Calculated properties

compound & space group & system & method & remark & change in the rigid work of separation per Al atom (from the pure crystal's) [eV] & peak traction (in rigid separation, estimated at r2SCAN's peak opening) [GPa] & relative change in the peak traction (from the pure crystal's, estimated at r2SCAN's peak opening) [%] \\
\hline
cobalt disilicide & No. 225 & cleavage along a (111) plane doped with Al at Si sites, fluorite (C1) structure, 2.05 Al atoms/nm², i.e. 1 per 4 primitive cells of the cleavage plane, no net charge in the cell, fracture between atomic planes separated by 1.53 Å, both surfaces terminated by Si & r2SCAN+rVV10 on r2SCAN geometries & not checked against measurements & 0.09 & 30.8 & -3.3 \\
MoSi2 & I4/mmm & cleavage through a sheet of Al on Si sites in the (001) plane, C11b structure, 2.44 Al per nm² or 1 per 4 primitive cells of the plane, neutral cell, cut between atomic planes 1.33 Å apart, with Si outermost on both sides & PBEsol on rescaled r2SCAN geometries & not checked against measurements & -0.23 & 33.9 & -5.4 \\
TiN & Fm-3m & cleavage through a sheet of Al on Ti sites in the (100) plane, 2.79 Al per nm² or 1 per 4 primitive cells of the plane, neutral cell, cut between atomic planes 2.12 Å apart, with Ti and N outermost on both sides & RPBE on rescaled r2SCAN geometries & not checked against measurements & -0.04 & 26.8 & -0.5 \\